First-principles data

- C14H14N4O4 in P-1, at 2 GPa: HSE06+D3(BJ) (remark: doubtful) electron effective mass 2.38 m_e
- TiPtAg2 in P2_1/m, on the lattice of TiPtCo2: r2SCAN+rVV10 density of states within about 0.2 eV of the Fermi level 0.532 states/eV per atom
- RuTi3Al4 in P4/mmm: MACE-MPA-0 (machine-learned potential) elastic constant C44 114.6 GPa, Poisson's ratio (Hill average) 0.335, longitudinal speed of sound in a polycrystal 6.845 km/s, transverse speed of sound in a polycrystal 3.411 km/s, elastic Debye temperature 457.6 K
- Co3Pd in P6_3/mmc, spins ferromagnetic: RPA@PBEsol (remark: doubtful: it includes the strain energy of another functional's geometry) formation energy -0.04 eV/atom
- stannite-type Cu2ZnGeS4: r2SCAN volume 18.5 Å³/atom
- CoCuAuNi2 in P4mm, +1.6% biaxial strain in the (001) plane: PBEsol volume 12.0 Å³/atom
- Hf6MoCu in Pmmm: MACE-MPA-0 (machine-learned potential) bulk modulus 120 GPa
- ordered ZrS1.25Te0.75 in Pm: PET-MAD-S 1.6 (machine-learned potential) (remark: doubtful: it includes the strain energy of another functional's geometry) formation energy -1.55 eV/atom
- TiTaIrNi5 in Pmm2, -1.5% biaxial strain in the (010) plane: r2SCAN volume 12.1 Å³/atom
- Cr4Co2CAs in P-3m1: PET-OMat-S (machine-learned potential) formation energy 0.19 eV/atom
- La4Ni3O8 in I4/mmm: PBEsol+DMFT calculated band gap 0.00 eV
- Cu2Cr3SbS8 in R-3m: HSE06 density of states within about 0.4 eV of the Fermi level 0.088 states/eV per atom, spin polarisation near the Fermi level 30.16 %, largest spin moment on one atom 2.960 μB
- VMn2 in Fd-3m: MS2 volume 11.4 Å³/atom
- SrY4Se5 in R-3m: vdW-DF3-opt2 density of states within about 0.2 eV of the Fermi level 0.399 states/eV per atom
- Pb2CdSn2S5 in R-3m: LDA volume 23.3 Å³/atom
- ZrAgGa in P6_3/mmc: PET-OMat-S (machine-learned potential) volume 18.6 Å³/atom
- Hg3SeTe2 in C2: PET-OMAD-S (machine-learned potential) shear modulus (Hill average) 12.05 GPa, Young's modulus (Hill average) 31.27 GPa, Poisson's ratio (Hill average) 0.298, longitudinal speed of sound in a polycrystal 2.144 km/s, transverse speed of sound in a polycrystal 1.150 km/s, elastic Debye temperature 125.3 K
- ZrTa3C2 in C2/m: PBEsol density of states within about 0.4 eV of the Fermi level 0.528 states/eV per atom
- Hf2Ti2Ge3 in C2/m: SOGGA volume 17.2 Å³/atom
- CsO4Cl in P4_2/nmc: PBEsol (remark: without LO-TO splitting) highest zone-center phonon 1077 cm-1
- Cu3AgPb2Te6 in P1: SevenNet-0 (machine-learned potential) volume 32.1 Å³/atom
- BaMgAg2Nb2O8 in P-3: PBEsol shear modulus (Hill average) 30.05 GPa, Young's modulus (Hill average) 81.17 GPa, elastic constant C11 147.1 GPa, elastic constant C12 93.06 GPa, elastic constant C13 53.63 GPa
- SrN in C2/m: PBEsol volume 20.8 Å³/atom
- R-Nb2O5, +1.5% biaxial strain in the (100) plane: HSE06 (remark: doubtful) hole mass (harmonic mean over directions) 1.915 m_e
- Zn2CdS3 in Cmc2_1: LAK (remark: doubtful: it includes the strain energy of another functional's geometry) formation energy -1.05 eV/atom
- Rb2KAg3Bi2 in R-3m: MACE-MPA-0 (machine-learned potential) volume 35.5 Å³/atom
- InGaSSe in R3m, -0.8% biaxial strain in the (0001) plane: HSE06+D3 calculated band gap 1.76 eV
- NaBa2O6Br in Fm-3m: PBEsol bulk modulus 90 GPa
- Mn4Pd8MgGaBi2 in C2/m: r2SCAN longitudinal speed of sound in a polycrystal 3.835 km/s, transverse speed of sound in a polycrystal 1.587 km/s, elastic Debye temperature 209.9 K
- B-Ta2O5: HSE06 shortest distance from Ta to its first shell of neighbours 1.834 Å, longest distance from Ta to its first shell of neighbours 2.147 Å
- IrSiP in Pmn2_1, +1.5% biaxial strain in the (010) plane, other dimensions held: HSEsol calculated smallest direct gap 1.213 eV
- Al3BNP3 in Cm, -2% biaxial strain in the (010) plane: HSE06 calculated smallest direct gap 1.255 eV, median energy of the optical transitions 5.885 eV